Simulation summary

When the reaction SiHOH* → OH* + SiH* on Ru(0001) is calculated with harmonic transition-state theory on rev-vdW-DF2 (remark: this method missed its lab check on barriers; a bond is so stretched that an adsorbate may be little more than its pieces; the barrier may be far too high, as the path may not begin at the reactant's lowest pose), the log10 of the forward rate coefficient in s⁻¹ at 200 °C is -2.4, the log10 of the forward rate coefficient in s⁻¹ at 300 °C is 0.1 and the log10 of the forward rate coefficient in s⁻¹ at 400 °C is 1.8.